Computed values

At the DFT-PBEsol level, MoNi4Pd2Zn (space group P-4m2) shows a density of states within about 0.2 eV of the Fermi level of 0.463 states/eV per atom.

According to DFT-HSE06, Ti3Ru3C4 (space group P3m1) has a formation energy of -0.10 eV per atom.